Calculated properties

non-crystalline In–Ga–Zn oxide with [In]:[Ga]:[Zn] = 2:2:1, H atom (neighbours Zn at 2.03 Å (which has 4 O), Zn at 2.06 Å (4 O); nearest O at 2.22 and 2.51 Å) with the most spin in its sphere at interstitial H (charge 0; as H on metal; nearest metals Zn at 2.0 Å, Zn at 2.1 Å, Ga at 2.8 Å, Zn at 2.9 Å and Ga at 3.0 Å); r2SCAN (remark: a learned potential made the glass; this form is never the stable one in HSE06); isotropic ¹H hyperfine coupling: 1174 MHz; principal ¹H hyperfine value (smallest in size): 1171 MHz; principal ¹H hyperfine value (middle in size): 1175 MHz; principal ¹H hyperfine value (largest in size): 1177 MHz
RuAl in Pm-3m, V on Ru's site at the antiphase boundary on (110), R = 1/2[1-11], after in-plane sliding away from the ideal structure; r2SCAN (remark: not checked against measurements; the reference site may not be converged; the guest's magnetic state differs between sites); segregation energy (on the site nearest the fault plane, negative if bound): -0.202 eV